Simulation summary

crystal, symmetry, method, remark, energy of mixing from Cs2LiLaCl6 and K2LiLaCl6 in the Fm-3m structure [meV/atom]
CsKLiLaCl₆, I-4m2, optB88-vdW, doubtful: it includes the strain energy of another functional's geometry, 1.649